Computed values

## Co₄GaSe₈ in F4̄3m, no. 216, (001) surface, 5.0 Å film
r2SCAN results
surface energy: 0.41 J/m²

## LaCuAlSi2 in I-4m2, (100) surface, 6.1 Å film
HSE06 results
remark: doubtful: it includes the strain energy of another functional's geometry
surface energy: 1.14 J/m²